{"formula": "Fm-3m Ag(110) on C2/m ZnV2O6(001)", "xc": "r2SCAN+rVV10", "remark": "this method failed a lab check: work of separation", "work of separation [J/m2]": 0.72}